Simulation summary

When random substitution of silicon by zinc in TiSi2 [Fddd] (concentration 4% on the silicon sublattice, 2.9 per 100 sites overall) is calculated with PBEsol, the atomic RMSD from ideal lattice sites is 0.04 Å and the ε₁,max over all cells, relative to the perfect crystal at equal volume, ±2 points is 0.1 %.